When Ruddlesden-Popper Rb2SrNb2O7 is calculated with r2SCAN meta-GGA, the E_f is -2.86 eV atom⁻¹.